r2SCAN, for the best-conducting or the mean polarisation gives HgInMg [I4mm, tetragonal] a ħω_p of the lowest plasmon (most conductive polarisation or polarisation average) of 10.26 eV.
r2SCAN, for the best-conducting or the mean polarisation gives B₂OsRu₂Y [Cmmm, orthorhombic] a ħω_p of the lowest plasmon (most conductive polarisation or polarisation average) of 10.19 eV.